Calculated properties

Compound & Case & Functional & Remark & Result \\
\hline
clean TiN (100) facet & reaction Mo(CO)6 → Mo(CO)5* + CO* at a full inhibitor layer of pyridine (bound by pyridine → C5H4N* + ½ H2; 4.5 per nm²), less one molecule per cell,, 1.78 nm² cell, gas at 10 Pa & transition-state theory on optB88-vdW//r2SCAN+rVV10 & not checked against measurements; its electronic state is in doubt; the product can fall back, so it assumes a further step that takes 1 s; with estimated vibrations & lg(r_net / s⁻¹) per site, competing pathways excluded, T = 150 °C -12.2; lg(r_net / s⁻¹) per site, competing pathways excluded, T = 250 °C -12.9; lg(r_net / s⁻¹) per site, competing pathways excluded, T = 350 °C -13.4 \\
(2×2) oxygen-covered Ru(0001) surface (¼ ML in threefold hcp sites) & tetrakis(dimethylamido)hafnium adsorbed on a full inhibitor layer of (dimethylamino)trimethylsilane (bound by SiMe3(NMe2) → SiC3H9* + C2H6N*; 1.1 per nm²), 1.76 nm² cell & transition-state theory on rev-vdW-DF2//r2SCAN+rVV10 & not checked against measurements; with estimated vibrations & Arrhenius activation energy of molecular desorption at 250 °C 0.74 eV; log10 of the molecular desorption rate constant in s⁻¹ at 150 °C 10.3; log10 of the molecular desorption rate constant in s⁻¹ at 250 °C 12.0 \\
amorphous SiO2 with 4.1×10¹⁴ OH/cm² & (1,3-cyclohexadiene)(methylcyclopentadienyl)iridium adsorbed on a full inhibitor layer of (dimethylamino)trimethylsilane (bound by SiMe3(NMe2) + H* → SiC3H9* + C2H7N; 2.8 per nm²), 1.45 nm² cell, gas at 10 Pa & transition-state theory on rev-vdW-DF2//r2SCAN+rVV10 & not checked against measurements; one patch of a glass that a learned potential made; the slab has a lower form; with estimated vibrations & log10(equilibrium coverage) of the molecularly adsorbed species at 250 °C, as a fraction of sites and with reactions neglected -10.1 \\
product state of O-H* + Mo(PhEt)2 → O-Mo(PhEt)(PhEt·H)* on a-Al2O3 at 7.2 OH nm⁻² & H2 adsorbed, 2.22 nm² cell & r2SCAN+rVV10 & one patch of a glass that a learned potential made; the slab has a lower form & shortest hydrogen–oxygen distance, from the molecule to the surface 2.83 Å; net QTAIM (Bader) charge of the adsorbed species 0.00 e \\
amorphous HfO2 with 6.7×10¹⁴ OH/cm² & reaction O-H* + Ge2H6 → O-GeH3* + GeH4, 1.19 nm² cell, gas at 10 Pa & transition-state theory on optB88-vdW//r2SCAN+rVV10 & r2SCAN+rVV10 missed its lab check on sticking probabilities; a higher saddle may lie on the way; an approximate top, which may be no true saddle; one patch of a glass that a learned potential made & lg(r_net / s⁻¹) per site, competing pathways excluded, T = 150 °C -4.9; lg(r_net / s⁻¹) per site, competing pathways excluded, T = 250 °C -4.1; lg(r_net / s⁻¹) per site, competing pathways excluded, T = 350 °C -3.5; lg(r_net / s⁻¹) per site, competing pathways excluded, T = 450 °C -3.0 \\
bare Cu(111) & reaction Hf(OiPr)4 → C12H27HfO4* + H* (by C-H scission; Hf(OiPr)4 = tetraisopropoxohafnium), 1.48 nm² cell, gas at 10 Pa & transition-state theory on r2SCAN+rVV10 & this method missed its lab check on sticking probabilities & Arrhenius activation energy of the reaction from the adsorbed state at 250 °C 0.81 eV; log10(A / s⁻¹) for the reaction from the adsorbed state at 250 °C 12.4; log10 of the rate constant from the adsorbed state in s⁻¹ at 250 °C 4.6; log10 of the backward rate constant (s⁻¹) at 250 °C 9.8 \\
Ge(100)-2×1:H, with a single H on every dimer atom & reaction Ge-H* + MoO2Cl2 → Ge-(MoO2Cl2·H)*, 1.28 nm² cell & HSE06-D3(BJ)//r2SCAN+rVV10 & r2SCAN+rVV10 missed its lab check on barriers & ETS − EIS, with the adsorbed state as initial state (IS) 0.79 eV; ΔE‡ relative to the separated reactants 0.12 eV \\
amorphous Si3N4 with 4.3×10¹⁴ cm⁻² NH2 and 4.3×10¹⁴ cm⁻² NH & reaction N-H* + APTES → N-Si(OEt)2(C3H8N)* + EtOH (APTES = (3-aminopropyl)triethoxysilane), 1.16 nm² cell & ωB97M-V//r2SCAN+rVV10 & r2SCAN+rVV10 missed its lab check on barriers; a higher saddle may lie on the way; an unconfirmed saddle; its edge-sharing tetrahedra may be unusually reactive; one patch of a glass that a learned potential made; the slab has a lower form & ΔE‡ relative to the separated reactants 0.21 eV \\